Calculated properties

[HSE06] C [Fd-3m], Be–Sn defect pair (Be_C–Sn_C), charge +1, spin 1/2, about Cs symmetry, nucleus: Sn with 6 C at 1.97 to 2.28 Å and 1 Be at 2.08 Å, part of the defect, 2.0 Å from the atom with the most spin (remark: the isotropic part lacks core polarization): smallest-magnitude principal value of the ¹¹⁹Sn hyperfine tensor = 649 MHz, ¹¹⁹Sn hyperfine A-tensor eigenvalue with the second-largest absolute value = 868 MHz, largest-magnitude principal value of the ¹¹⁹Sn hyperfine tensor = 913 MHz